clean monoclinic HfO₂(-111) surface, one impact of a neutral 25 eV H atom, incident along the normal, aimed at a point 0.1 Å from the highest Hf atom, on a line that passes 1.69 Å from O at the top and 0.10 Å from Hf 0.9 Å below the top, slab at 0 K, depths below the host's highest atom, negative above it by r2SCAN molecular dynamics (remark: one trajectory, not a mean) -> potential energy gained by the system at time 5.7 fs 7.56 eV, potential energy gained by the system at time 6.6 fs 0.15 eV, potential energy gained by the system at time 7.6 fs -0.15 eV, potential energy gained by the system at time 8.5 fs -0.06 eV, potential energy gained by the system at time 9.4 fs -0.02 eV, potential energy gained by the system at time 49.6 fs 0.36 eV
hexagonal La₂O₃, vacancy–H defect pair (v_O–Hᵢ), charge -2, spin 3/2, on the O site with 4 La at a mean 2.39 Å, about C3v symmetry, nucleus: O with 6 La at 2.68 to 2.83 Å, 6.52 Å from the atom with the most spin, mean of 3 alike by r2SCAN on HSE06 geometries (remark: the ground state is unsure) -> CQ(¹⁷O) 0.52 MHz, integrated spin magnetization in the atom's Voronoi volume 0.010 electrons
N_O in amorphous Ga-Zn oxide (Ga:Zn = 5:1), at an O site with original Ga–O bond lengths of 1.83, 1.86 and 1.93 Å, EF at the CBM, referenced to ½N₂ and ½O₂ by r2SCAN meta-GGA (remark: a learned potential made the glass; not checked against measurements, and a related check on crystals missed; one site in one model; includes a lasting rearrangement of the glass) -> formation energy at charge -1 3.25 eV
amorphous InGaZnO₄ slab bearing 6.9 OH per square nanometer of surface, band of the O-H stretch of weakly hydrogen-bonded OH bonded to Ga (one mode per cell), 1.2 nm² surface cell by r2SCAN+rVV10 (remark: such values missed their lab check in r2SCAN+rVV10; one small patch, and a learned potential made the glass) -> harmonic frequency 3682 cm^-1, harmonic wavenumber after deuteration (H → D) 2681 cm^-1
CHCHCCHCH adsorbed on Cu(111) by rev-vdW-DF2 -> shortest interfacial C–Cu bond, adsorbate C to surface Cu 1.95 Å, length of the C–H bond in the adsorbed state 1.10 Å, longest C–C bond in the adsorbed species 1.43 Å
periodic bulk crystal of AlF₃ (R-3c), etch reaction AlF3(s) + 3 H(Me2amd)(g) → Al(Me2amd)3(g) + 3 HF(g) (Me2amd = N,N'-dimethylacetamidinate) by r2SCAN+rVV10 -> overall reaction energy, normalised to the number of atoms removed 4.37 eV
monoclinic ZrO₂(-111) hydroxylated to 4.5 bridged OH groups/nm², S atom (in CH3O3S; bonded to 3 O and C) of the adsorbed product of the step OH* + MeSO3H → O3SMe* + H2O, adsorbed at an areal density of 0.75/nm² by r2SCAN ΔSCF on r2SCAN+rVV10 geometries (remark: not checked against measurements; the product may have lower forms) -> S 2p3/2 binding energy shift with respect to S bound to 3 O and one C in gaseous methanesulfonic acid -1.29 eV, initial-state part of the S 2p3/2 shift (relative to S bonded to 3 O and C in gaseous MeSO3H) 0.25 eV, final-state (screening) part of the S 2p3/2 shift (relative to S bonded to 3 O and C in gaseous MeSO3H) -1.54 eV
amorphous SiO₂ surface bearing 4.1 OH groups per nm², reaction O-H* + RuCpEt(CO)2 → O-Ru(C5H5)(CO)2* + C2H6 (RuCpEt(CO)2 = dicarbonyl(cyclopentadienyl)(ethyl)ruthenium) at a full inhibitor layer of (dimethylamino)trimethylsilane (bound by SiMe3(NMe2) + H* → SiC3H9* + C2H7N; 2.8 per nm²), supercell area 1.45 nm², p_gas = 10 Pa by transition-state theory on ωB97M-V//r2SCAN+rVV10 (remark: not checked against measurements; from a constrained structure, not a true saddle; one patch of a glass that a learned potential made; the final products' energy is unknown; the slab has a lower form; with estimated vibrations) -> log10(r_net / s⁻¹) per site at 150 °C, competing reactions neglected -35.9, log10(r_net / s⁻¹) per site at 250 °C, competing reactions neglected -29.2, log10(r_net / s⁻¹) per site at 350 °C, competing reactions neglected -24.7
Ru(cymene)(chd) adsorbed on Ru(10-11), chd: 1,3-cyclohexadiene, cymene: p-cymene by rev-vdW-DF2 -> shortest interfacial C–Ru bond, adsorbate C to surface Ru 2.20 Å, shortest interfacial H–Ru bond, adsorbate H to surface Ru 1.99 Å, longest Ru–C bond in the adsorbed species 2.35 Å, longest C–C bond in the adsorbed species 1.54 Å, length of the C–H bond in the adsorbed state 1.15 Å
unpassivated Si(100) reconstructed into asymmetric dimers with p(2×2) periodicity, band of the wag of CH2 bonded to C and N (mixed with the umbrella of CH3 bonded to C; 3 modes per cell) at the reacting site after the step Hf(NEtMe)4 → Hf(NEtMe)3* + NEtMe*, 1.2 nm² surface cell by GGA-PBEsol (remark: not checked against measurements; the product may have lower forms) -> IIR per cell (E ⊥ surface) 9.1 km/mol
elementary step NH₃* → NH₂* + H* on (CH₃)₃CN-covered Mo(110) with 2.9 preadsorbed (CH₃)₃CN per nm², supercell area of 1.75 nm² by harmonic transition-state theory on rev-vdW-DF2 (remark: this method missed its lab check on clean surfaces' barriers; any barrier to entering the layer is left out) -> log10 of the probability of reaction per impinging gas molecule at 300 °C, provided the layer does not block it -1.1
hydroxylated α-Al2O3(0001), with 15.3 bridging OH per nm², reaction O-H* + AlMe2(OiPr) → O-AlMe2* + iPrOH (first ligand exchange), cell area 1.37 nm² by HSE06-D3(BJ)//r2SCAN+rVV10 -> computed band gap of the thin slab before the reaction step (surface states included) 5.65 eV, position of the slab's highest filled level on the vacuum scale prior to the reaction step -6.32 eV, vacuum-referenced LUMO level of the slab prior to the reaction -0.67 eV, computed gap between the highest occupied and lowest unoccupied levels of the thin slab at the transition state (surface states included) 5.54 eV, computed HOMO–LUMO gap of the thin slab after reaction (including surface states, any gaseous by-product removed) 5.67 eV, highest occupied level of the slab relative to the vacuum level after the reaction and removal of any gaseous product -6.65 eV
amorphous indium gallium zinc oxide with an atomic ratio of In:Ga:Zn = 2:1:1, In atom (bonded to 6 O; 3.75 Å from the defect) at an O vacancy (charge 0; the missing O was bonded to 2 In and 2 Zn; nearest metals In at 1.3 Å, In at 1.8 Å, Zn at 2.3 Å, Zn at 2.7 Å and Ga at 3.5 Å) by LAK on r2SCAN geometries (remark: such values missed their lab check, which had only other elements; a learned potential made the glass; includes a lasting rearrangement of the glass) -> ¹¹⁵In NQCC (C_Q) -303 MHz
amorphous indium gallium zinc oxide with an atomic ratio of In:Ga:Zn = 2:3:1, In atom (bonded to 5 O; 3.57 Å from the defect) at interstitial H (charge +1; as a hydroxyl; nearest metals Ga at 2.6 Å, In at 2.6 Å, Ga at 2.7 Å, In at 2.8 Å and In at 3.0 Å) by r2SCAN meta-GGA (remark: not checked against measurements; a learned potential made the glass; without the cell's charged background, about 0.2 eV higher per unit of positive charge; with the core hole its sign may differ) -> initial-state In 1s core-level binding energy shift relative to the In average in the defect-free film 0.39 eV, initial-state In 1s core-level binding energy shift relative to the same atom in the defect-free structure 0.28 eV
CoSi₂(110) slab with Co/Si termination and a NO adsorbate layer, supercell area of 1.21 nm² by RPBE//rev-vdW-DF2 (remark: not checked against measurements; the surface itself rearranges) -> E_ads per adsorbate at 10.7 nm⁻² (average, negative = bound) -1.35 eV, E_ads per adsorbate at 11.5 nm⁻² (average, negative = bound) -1.15 eV
an extra Na atom in amorphous Nb2O5, Fermi level at mid-gap by PBEsol on r2SCAN geometries (remark: not checked against measurements; a learned potential made the glass) -> ground-state charge state 1 e
Rh2Si (Pnma), Si vacancy by r2SCAN + dilute-defect thermodynamics (remark: this method missed its lab check on diffusion in compounds) -> apparent activation energy of defect formation at 300 °C in the perfectly stoichiometric compound 1.43 eV, Arrhenius formation energy at 300 °C in Rh-rich material (0.2 at.% excess Rh) 0.48 eV, Arrhenius formation energy at 300 °C in Si-rich material (0.2 at.% excess Si) 3.25 eV
a 2-atom Ru cluster on bare TaC(100), lowest flat-lying form by r2SCAN+rVV10 -> closest Ru···Ru contact within the cluster 2.54 Å, shortest bond length to surface C 1.88 Å, net Bader charge of the cluster -0.64 e, cluster net spin magnetic moment from Hirshfeld analysis 1.4 Bohr magnetons, adhesion energy relative to the free cluster frozen in its supported geometry (positive = bound) 7.95 eV
amorphous Si3N4 with 4.3 NH2 and 4.3 NH per nm², reaction CH3O3S* + H* → MeSO3H at a full inhibitor layer of methanesulfonic acid (bound by MeSO3H + NH2* → CH3SO3* + NH3; 3.4 per nm²), 1.16 nm² cell by HSE06-D3(BJ)//r2SCAN+rVV10 (remark: r2SCAN+rVV10 missed its lab check on layers' densities and losses; its edge-sharing tetrahedra may be unusually reactive; one patch of a glass that a learned potential made; the slab has a lower form) -> E_rxn, adsorbed final state 3.22 eV, energy change of reaction, with the gaseous product released from the surface 4.44 eV, desorption energy of the gaseous by-product 1.22 eV
freestanding Hf₀.₅Zr₀.₅O₂ membrane with (001) faces and 8 cation layers, derived from the polar oIII polymorph (Pca2_1), polar axis ∥ c, alternating Hf/Zr planes, 2 H₂O added per face per 26 Å², +/− faces from as-cut P by r2SCAN+rVV10 (remark: not checked against measurements; the film left that phase as it relaxed, and what it became depends on the search) -> mean cation–anion bond length in cation layer 1 (numbered from the positively polarized face) 2.127 Å, mean cation–anion bond length in cation layer 2 (numbered from the positively polarized face) 2.121 Å, mean cation–anion bond length in cation layer 3 (numbered from the positively polarized face) 2.118 Å, mean cation–anion bond length in cation layer 4 (numbered from the positively polarized face) 2.118 Å, mean cation–anion bond length in cation layer 5 (numbered from the positively polarized face) 2.118 Å, mean cation–anion bond length in cation layer 6 (numbered from the positively polarized face) 2.118 Å
gas-phase ion-pair process e⁻ + H₃PO₃ → HOPHO⁺ + OH⁻ + e⁻, parent molecule: phosphonic acid by PBE0-D3(BJ)//ωB97X-D3(BJ) (remark: not checked against measurements) -> 0 K thermochemical threshold energy 11.69 eV
gaseous (N,N'-diisopropylacetamidinato)copper dimer ([Cu(iPr-amd)]2), C atom (bonded to 2 N and C; one of 2 alike), isolated molecule by r2SCAN ΔSCF on r2SCAN+rVV10 geometries (remark: its lab check passed, but lacked some of these elements) -> C 1s binding energy (referenced to the vacuum level, calibrated to one measured line) 291.31 eV, ΔEB(C 1s) relative to C bound to 4 H in CH₄(g) 0.47 eV, C 1s binding-energy shift excluding final-state relaxation, relative to C coordinated to 4 H in gaseous CH₄ 2.31 eV, final-state relaxation contribution to the C 1s chemical shift from carbon bonded to 4 hydrogen atoms in the free CH₄ molecule -1.84 eV
O vacancy near the (11-20)-oriented 4H-SiC/SiO₂ interface, 4.0 Å into the amorphous SiO2 from interface 2, at a site bonded to 2 Si, Fermi level at the VBM of 4H-SiC, against O2 molecules by HSE06 hybrid DFT (remark: one site in one model; not converged with the cell's size; not checked against measurements) -> formation energy of the defect with charge q = +2 4.17 eV, formation energy of the defect with charge q = +1 5.32 eV
reaction Mo((CH3)3CN)2(N(CH3)2)2* → Mo(CH3C(CH2)(CH3)N)((CH3)3CN)(N(CH3)2)2* + H* on Si-terminated hexagonal MoSi2(10-11) by rev-vdW-DF2 (remark: this method puts whole depositions too far uphill) -> ΔE_rxn (species adsorbed separately) -0.61 eV
3C-CSi (No. 216), O interstitial, minimum-energy geometry along the jump path by r2SCAN meta-GGA (remark: depends on the cell's size; not checked against measurements) -> Ω_rel at q = 0 10.3 Å3
CH₃N adsorbed on Si-terminated IrSi(011) (axes b < a < c) by rev-vdW-DF2 -> shortest interfacial N–Si bond, adsorbate N to surface Si 1.76 Å, shortest interfacial N–Ir bond, adsorbate N to surface Ir 2.12 Å, length of the C–H bond in the adsorbed state 1.10 Å, length of the C–N bond in the adsorbed state 1.45 Å
an adlayer of CN on Al/Co-terminated CoAl(110), 0.91 nm² cell by rev-vdW-DF2 (remark: not checked against measurements; at best metastable in rev-vdW-DF2) -> mean formation energy per adsorbate at 8.8 per nm², referenced to CH₄(g), NH₃(g) and H₂(g) 2.26 eV
Al₅O₁₂Y₃ garnet, Ti incorporated on the Al sublattice, site 16a, first coordination shell 6 × O, average site–O distance 1.92 Å by G0W0@r2SCAN + r2SCAN relaxation energies (remark: less sure for a partly filled d or f shell; the host's gap may be too narrow; not converged with the cell's size; not checked against measurements) -> (+/0) thermodynamic transition level above the valence band edge 4.68 eV
Al₂O₃ film on (0001)-oriented 4H-SiC, Al atom (bonded to 4 O at 1.77 to 1.89 Å; 3.1 Å into the amorphous Al2O3 from the interface at the Si face (0001) of 4H-SiC) in a stack by HSE06 ΔSCF (remark: atoms' shifts narrowly missed their lab check; one small model of the interface; the frozen core made Al's shifts 12% off in test molecules) -> Al 2p BE shift (reference: mean peak position inside the amorphous Al₂O₃ film) -0.43 eV
w-AlN, B–vacancy defect pair (B_Al–v_Al), charge 0, spin 3/2, about C1 symmetry, nucleus: N with 3 Al at 1.86 to 1.88 Å, 3.76 Å from the atom with the most spin by DD-PBE0 on HSE06 geometries -> ¹⁴N isotropic hyperfine coupling constant 10.0 MHz, axial part b of the ¹⁴N hyperfine interaction (A∥ = a_iso + 2b) 10.5 MHz, ¹⁴N nuclear quadrupole coupling constant 4.57 MHz, integrated spin magnetization in the atom's Voronoi volume 0.683 electrons
nitrogen at the coincidence-lattice interface of rhodium (111) with the oxygen-terminated (0001) face of α-quartz SiO₂, 0.81 nm² of interface per solute atom, surface cell ratio 13:4, relative rotation 13.9°, residual SiO₂ strain -1.5% / -1.5% by GGA-PBEsol (remark: not checked against measurements; an idealized interface, with no sites tried inside the SiO2) -> min E_seg vs. interstitial solute in bulk Rh (E_seg < 0: segregation favored) -0.95 eV
amorphous gallium-zinc oxide (1:2 Ga:Zn), O atom (neighbours Ga at 1.81 Å (which has 4 O), Zn at 1.97 Å (4 O), Zn at 2.00 Å (4 O); 2.54 Å from the defect) at interstitial H (charge -1; as H on metal; nearest metals Ga at 1.5 Å, Zn at 2.2 Å, Zn at 2.3 Å, Zn at 2.9 Å and Zn at 3.4 Å) by r2SCAN ΔSCF (remark: not checked against measurements; a learned potential made the glass; usually not the lowest form at this charge; without the cell's charged background, about 0.2 eV higher per unit of positive charge) -> O 1s BE shift vs. mean O BE of the defect-free film -0.18 eV